AsIn₂P in P4̄m2 by DFT-HSE06 -> calculated band-gap energy 0.65 eV
Hf2ZrS5Se, sheet by DFT-HSE06 -> ionization energy 6.68 eV